First-principles data

compound & symmetry & functional & elastic constant (C11) [GPa] & elastic constant (C12) [GPa] & elastic constant (C13) [GPa] & elastic constant (C22) [GPa] & elastic constant (C23) [GPa] & elastic constant (C33) [GPa] \\
\hline
Ga$_2$Zn$_4$Ba$_3$ & #12 & r2SCAN meta-GGA & 43.5 & 25.1 & 24.3 & 56.3 & 29.1 & 52.2 \\